DFT results

When HfW2N3 (P2/m) is calculated with AM05, the electronic DOS in a window of about ±0.4 eV centered on the Fermi energy is 0.522 states/eV per atom.

We ran DFT-r2SCAN on hexagonal Mg$_2$Ni (#180) (at 5 GPa) and found that its electronic DOS in a window of about ±0.4 eV centered on the Fermi energy is 0.445 states/eV per atom.

We ran DFT-PBE on orthorhombic Co2 Ni2 Si7 Sn1 (#42) (on the lattice of Co2Ni2Si7Ge) and found that its electronic DOS in a window of about ±0.4 eV centered on the Fermi energy is 0.207 states/eV per atom.

When trigonal Fe3 Ge1 Ir6 Si2 (#164) (on the lattice of Fe3Co6GeSi2) is calculated with DFT-PBE, the electronic DOS in a window of about ±0.4 eV centered on the Fermi energy is 0.834 states/eV per atom, the spin polarization P close to the Fermi level is -43.68 % and the maximum site-projected spin moment is 2.489 μ_B.

We ran DFT-PBE on In3Al3N4P2 (P3m1) and found that its electronic DOS in a window of about ±0.4 eV centered on the Fermi energy is 0.088 states/eV per atom.

When Co3Ni2Si10 (Immm) (-3% biaxial strain in the (100) plane, other dimensions held) is calculated with DFT-PBE (remark: doubtful: the k-mesh, or the interpolation on it, may be too coarse), the electronic DOS in a window of about ±0.4 eV centered on the Fermi energy is 0.200 states/eV per atom.

When KAg3Se2 (C2/m) (+2.4% biaxial strain in the (010) plane) is calculated with DFT-PBE (remark: doubtful), the electronic DOS in a window of about ±0.4 eV centered on the Fermi energy is 0.054 states/eV per atom.

We ran DFT-PBEsol on monoclinic Li1 Nb1 O1 S1 (#6) and found that its electronic DOS in a window of about ±0.4 eV centered on the Fermi energy is 0.382 states/eV per atom.

When trigonal B3 Ga2 P6 Sc1 (#156) is calculated with DFT-PBE (remark: doubtful), the electronic DOS in a window of about ±0.4 eV centered on the Fermi energy is 0.220 states/eV per atom.

When rhombohedral La1 Rh3 (#166) (at 12 GPa) is calculated with DFT-PBE, the electronic DOS in a window of about ±0.4 eV centered on the Fermi energy is 0.879 states/eV per atom.

We ran DFT-PBEsol on IrRh2Al3 (C2/m) (-3.6% biaxial strain in the (001) plane) (remark: doubtful: the average over energy may be far from the value at the Fermi level itself, and can even change the other way) and found that its electronic DOS in a window of about ±0.4 eV centered on the Fermi energy is 0.271 states/eV per atom.

When trigonal Mo1 Se4 Ta1 (#164) (-0.75% biaxial strain in the (0001) plane) is calculated with DFT-PBE, the electronic DOS in a window of about ±0.4 eV centered on the Fermi energy is 0.353 states/eV per atom.

When trigonal B4 In2 N1 Sb5 (#156) is calculated with DFT-PBEsol, the electronic DOS in a window of about ±0.4 eV centered on the Fermi energy is 0.285 states/eV per atom.

We ran r2SCAN+rVV10 on orthorhombic S4 Sn1 W1 (#51) (+0.5% uniaxial strain along [010]) (remark: doubtful: it relaxed to a cell whose proportions differ from the given one's by over 8%) and found that its electronic DOS in a window of about ±0.4 eV centered on the Fermi energy is 0.287 states/eV per atom, its total energy per atom referenced to zero strain is 0.201 meV atom⁻¹ and its uniaxial stress σ (positive in tension) is 0.732 GPa.

When orthorhombic Ga1 Ni2 Zn1 (#25) (+0.75% uniaxial strain along [001]) is calculated with DFT-PBE, the electronic DOS in a window of about ±0.4 eV centered on the Fermi energy is 0.521 states/eV per atom, the total energy per atom referenced to zero strain is -0.001 meV atom⁻¹ and the uniaxial stress σ (positive in tension) is 0.007 GPa.

We ran DFT-PBEsol on trigonal Fe6 Ge2 Si3 Sn1 (#156) (+3.6% uniaxial strain along [0001]) and found that its electronic DOS in a window of about ±0.4 eV centered on the Fermi energy is 0.838 states/eV per atom, its spin polarization P close to the Fermi level is -56.53 %, its maximum site-projected spin moment is 1.284 μ_B and its uniaxial stress σ (positive in tension) is 7.660 GPa.